Calculated properties

single Sb adatom supported on a MoSe2 monolayer sheet by r2SCAN+rVV10 -> shortest adatom–Se bond length at the saddle point of the hop with the lowest activation energy 3.59 Å, saddle-point height over the outermost atom of the clean surface, lowest-energy hopping path 3.12 Å, q_Bader(TS), lowest-barrier hop 0.06 e, size of the adatom's Hirshfeld spin moment at the activated state of the easiest hop 2.66 μB